DFT results

Q: What does HSE06 give for the point defect C_{O} in amorphous lanthanum-aluminum-oxygen (20 at.% La, 20 at.% Al and 60 at.% O) (remark: this method failed its lab check; a learned potential made the glass)?
A: The CTL standard deviation across sites, (+1/-2), relative to E_VBM is 0.26 eV.

Task: estimate the r²SCAN+rVV10 result for a-In0.44Ga0.3Zr0.26Ox (remark: a learned potential made the glass).
Answer: k_min(300 K) in the Cahill-Pohl model 0.97 W/mK, Cahill-Pohl minimum thermal conductivity at high temperature 1.1 W/mK, longitudinal sound speed cL 5.39 km s⁻¹ and transverse speed of sound 2.72 km s⁻¹

Task: estimate the r²SCAN+rVV10 result for a-La-O-N (N/(N+O) = 0.21) (remark: a learned potential made the glass).
Answer: harmonic heat capacity at 500 K 0.348 kJ/(kg K) and harmonic heat capacity at 600 K 0.354 kJ/(kg K)

Task: estimate the r²SCAN+rVV10 result for a-Al-Y-O-N (cation ratio Al:Y = 50:50, N/(N+O) = 0.29) (remark: a learned potential made the glass).
Answer: harmonic heat capacity at 500 K 0.644 kJ/(kg K) and harmonic heat capacity at 600 K 0.669 kJ/(kg K)

Q: What does r²SCAN give for Zr–Ti–Si–P amorphous alloy (51 at.% Zr, 16 at.% Ti, 28 at.% Si and 5 at.% P) (remark: a learned potential made the glass)?
A: The Kubo-Greenwood resistivity at 300 K is 208 μΩ-cm.

Task: estimate the r²SCAN+rVV10 result for a-Al0.47Hf0.36W0.17Ox (remark: a learned potential made the glass).
Answer: harmonic heat capacity at 500 K 0.453 kJ/(kg K) and harmonic heat capacity at 600 K 0.473 kJ/(kg K)

Task: estimate the r²SCAN+rVV10 result for a-Ge–As–S (21 at.% Ge, 21 at.% As and 58 at.% S) (remark: a learned potential made the glass).
Answer: harmonic heat capacity at 100 K 0.266 kJ/(kg K), harmonic heat capacity at 150 K 0.349 kJ/(kg K), harmonic heat capacity at 200 K 0.399 kJ/(kg K), harmonic heat capacity at 250 K 0.430 kJ/(kg K), harmonic heat capacity at 300 K 0.450 kJ/(kg K) and harmonic heat capacity at 400 K 0.471 kJ/(kg K)

Q: What does r²SCAN+rVV10 give for amorphous hafnium silicon oxide (Si/(Hf+Si) = 0.26) (remark: a learned potential made the glass; this method failed its lab check; its conductivities tend to be low)?
A: The Allen-Feldman thermal conductivity at 600 K is 0.807 W/mK.

Task: estimate the r²SCAN+rVV10 result for a-Sn0.44In0.21Ga0.18Al0.17Ox (remark: a learned potential made the glass).
Answer: high-frequency dielectric constant ε∞ 3.91 and relative permittivity εr (static) 13.3

Task: estimate the r²SCAN with HSE06's shift result for amorphous silicon hafnium zirconium oxide (Hf/(Si+Hf+Zr) = 0.36, Zr/(Si+Hf+Zr) = 0.27) (remark: a learned potential made the glass).
Answer: computed Tauc gap 5.379 eV and index of refraction at 633 nm 1.904

Q: What does r²SCAN+rVV10 give for amorphous Si84Na16 oxide (remark: a learned potential made the glass)?
A: The k_min(300 K) in the Cahill-Pohl model is 1.0 W/mK, the Cahill-Pohl minimum thermal conductivity at high temperature is 1.2 W/mK, the longitudinal sound speed cL is 5.68 km s⁻¹ and the transverse speed of sound is 3.41 km s⁻¹.

Task: estimate the r²SCAN+rVV10 result for amorphous Ge27As23Se44S6 (remark: a learned potential made the glass; its conductivities tend to be high).
Answer: k_min(300 K) in the Cahill-Pohl model 0.31 W/mK, Cahill-Pohl minimum thermal conductivity at high temperature 0.32 W/mK, longitudinal sound speed cL 2.54 km s⁻¹ and transverse speed of sound 1.40 km s⁻¹

Q: What does r²SCAN+rVV10 give for a-BaO-Bi2O3-SiO2 (42.3 mol% Bi2O3 and 10.6 mol% BaO, balance SiO2) (remark: a learned potential made the glass)?
A: The k_min(300 K) in the Cahill-Pohl model is 0.52 W/mK, the Cahill-Pohl minimum thermal conductivity at high temperature is 0.54 W/mK, the longitudinal sound speed cL is 2.98 km s⁻¹ and the transverse speed of sound is 1.64 km s⁻¹.

Task: estimate the r²SCAN+rVV10 result for amorphous Sb40Ge24Se36 (remark: a learned potential made the glass).
Answer: harmonic heat capacity at 500 K 0.260 kJ/(kg K) and harmonic heat capacity at 600 K 0.261 kJ/(kg K)

Task: estimate the r²SCAN+rVV10 result for a-Ge–Te–Se (44 at.% Ge, 45 at.% Te and 11 at.% Se) (remark: a learned potential made the glass).
Answer: harmonic heat capacity at 100 K 0.196 kJ/(kg K), harmonic heat capacity at 150 K 0.224 kJ/(kg K), harmonic heat capacity at 200 K 0.236 kJ/(kg K), harmonic heat capacity at 250 K 0.242 kJ/(kg K), harmonic heat capacity at 300 K 0.246 kJ/(kg K) and harmonic heat capacity at 400 K 0.249 kJ/(kg K)

Task: estimate the r²SCAN+rVV10 result for a-Ta0.65Al0.27Ti0.08Ox (remark: a learned potential made the glass).
Answer: density 6.56 g/cm³